Simulation summary

amorphous oxide of In and Ga in the atomic ratio 1:5, Ga atom (bonded to 5 O; 3.13 Å from the defect) at an O vacancy holding two H (charge +2; as one H on metal and a hydroxyl; the missing O was bonded to 1 In and 2 Ga; nearest metals Ga at 1.8 Å, Ga at 1.9 Å, In at 2.3 Å, Ga at 3.1 Å and Ga at 3.3 Å) by r²SCAN (remark: not checked against measurements; a learned potential made the glass; without the cell's charged background, about 0.2 eV higher per unit of positive charge; with the core hole its sign may differ) => initial-state Ga 1s core-level shift (CLS) from the mean Ga binding energy in the defect-free film 0.26 eV, initial-state gallium 1s core-electron binding energy minus that of the same atom without the defect 0.05 eV
amorphous oxide of Ga and Zn in the atomic ratio 2:1, Ga atom (bonded to 4 O; 3.73 Å from the defect) at interstitial H (charge -1; as H on metal; nearest metals Ga at 1.5 Å, Ga at 2.6 Å, Ga at 2.8 Å, Ga at 3.1 Å and Zn at 3.1 Å) by r²SCAN (remark: not checked against measurements; a learned potential made the glass; usually not the lowest form at this charge; includes a lasting rearrangement of the glass; without the cell's charged background, about 0.2 eV higher per unit of positive charge; with the core hole its sign may differ) => initial-state Ga 1s core-level shift (CLS) from the mean Ga binding energy in the defect-free film -0.02 eV, initial-state gallium 1s core-electron binding energy minus that of the same atom without the defect -0.18 eV
amorphous-phase Ga$_2$O$_3$, Ga atom (bonded to 4 O; 3.06 Å from the defect) at interstitial H (charge +1; as a hydroxyl; nearest metals Ga at 2.4 Å, Ga at 2.5 Å, Ga at 3.0 Å, Ga at 3.1 Å and Ga at 3.2 Å) by r²SCAN (remark: not checked against measurements; a learned potential made the glass; without the cell's charged background, about 0.2 eV higher per unit of positive charge; with the core hole its sign may differ) => initial-state Ga 1s core-level shift (CLS) from the mean Ga binding energy in the defect-free film -0.17 eV, initial-state gallium 1s core-electron binding energy minus that of the same atom without the defect 0.10 eV
amorphous InGaZnO4, Ga atom (bonded to 4 O; 2.41 Å from the defect) at an O vacancy holding one H (charge -1; as H on metal; the missing O was bonded to 1 In, 1 Ga and 1 Zn; nearest metals Ga at 1.7 Å, Zn at 1.7 Å, In at 2.4 Å, Ga at 2.6 Å and In at 2.9 Å) by r²SCAN (remark: not checked against measurements; a learned potential made the glass; it may ionize in a larger cell; metals trap two of the electrons, and in HSE06 such forms are almost never as stable as charge +1; without the cell's charged background, about 0.2 eV higher per unit of positive charge; with the core hole its sign may differ) => initial-state Ga 1s core-level shift (CLS) from the mean Ga binding energy in the defect-free film -0.07 eV, initial-state gallium 1s core-electron binding energy minus that of the same atom without the defect -0.15 eV